B3AlSb3As (space group Pmm2, #25) by PET-OMat-S (machine-learned potential) => lowest zone-center optical phonon frequency (negative if imaginary) 73.90 1/cm